Simulation summary

compound	system	method	remark	result
polycrystalline rhodium line, fcc, with a 2 nm non-conducting liner	aspect ratio 2, 295 K, diffuse walls, grain length = line width	LAK + a Boltzmann-Landauer line model	not checked against measurements; some of the line model's inputs missed their lab checks; the functionals differ widely on the bulk resistivity	resistance per length (10 nm wide trench) 1500 Ω/μm; resistance per length (15 nm wide trench) 374 Ω/μm; resistance per length (20 nm wide trench) 161 Ω/μm; resistance per length (50 nm wide trench) 16.0 Ω/μm
InGaZnO$_4$ (amorphous, low density, 4.75 g/cm³)	Ga atom (neighbours O at 1.79, 1.82, 1.83 and 1.96 Å; nearest metal Zn at 3.17 Å; 2.59 Å from the defect) at interstitial H (charge +1; as a hydroxyl; nearest metals Zn at 2.5 Å, In at 2.6 Å, Ga at 2.6 Å, Zn at 2.6 Å and Zn at 2.8 Å)	r2SCAN meta-GGA	such values missed their lab check; a learned potential made the glass; includes a lasting rearrangement of the glass	quadrupole coupling C_Q of ⁷¹Ga 23.1 MHz; field-gradient asymmetry η 0.76
EtSH adsorbed on α-cristobalite SiO2(101) with 4.9 single silanols per nm²	coverage 0.61 per nm², intact	HSE06-D3//r²SCAN+rVV10	the same calculation in r2SCAN+rVV10 missed its lab check	adsorption energy (negative if bound) -0.67 eV
the reaction CH3OH* → CH3* + OH* on Ru(0001) precovered with 1.3 (EtCp) per nm²	1.59 nm² cell	r²SCAN+rVV10//rev-vdW-DF2	the same calculation in rev-vdW-DF2 missed its lab check on clean surfaces' barriers; only an estimate, as no saddle converged; the clean surface's cell may differ in width	energy of the transition state less that on the clean surface, both relative to the gas -0.32 eV